Simulation summary

compound  case  functional  remark  result
bilayer of BiTeI (I-Bi-Te from the bottom) on BiTeI (Te-Bi-I from the bottom) in AbC AcB stacking  sites lettered from the bottom, anions in capitals  r2SCAN+rVV10  not checked against measurements  vdW gap d_vdW (atomic plane to atomic plane) 3.362 Å; electrostatic potential offset between vacuum plateaus (top minus bottom) 2.4 mV; wavenumber of the rigid-layer shear mode 10.2 cm-1; rigid-layer compressional mode frequency 20.8 cm-1; avg. ESP at upper-layer atoms minus avg. ESP at lower-layer atoms 2.4 mV; electron transfer from the bottom layer to the top layer -0.10 ×10¹² cm⁻²
bilayer of SnSSe (S-Sn-Se from the bottom) on SnSSe (Se-Sn-S from the bottom) in AcB CaB stacking  sites lettered from the bottom, anions in capitals  r2SCAN+rVV10  not checked against measurements  vdW gap d_vdW (atomic plane to atomic plane) 3.001 Å; electrostatic potential offset between vacuum plateaus (top minus bottom) -18.6 mV; wavenumber of the rigid-layer shear mode 17.9 cm-1; rigid-layer compressional mode frequency 28.8 cm-1; avg. ESP at upper-layer atoms minus avg. ESP at lower-layer atoms -20.4 mV; electron transfer from the bottom layer to the top layer 0.69 ×10¹² cm⁻²
ZrSSe on SnS2 with the Se plane at the interface (Se-Zr-S upward), AbC AbC stacking  sites lettered from the bottom, anions in capitals, strained to a common lattice  r2SCAN+rVV10  not checked against measurements  vdW gap d_vdW (atomic plane to atomic plane) 3.044 Å; electrostatic potential offset between vacuum plateaus (top minus bottom) 53.7 mV; wavenumber of the rigid-layer shear mode 19.3 cm-1; rigid-layer compressional mode frequency 33.1 cm-1; electron transfer from the bottom layer to the top layer -1.17 ×10¹² cm⁻²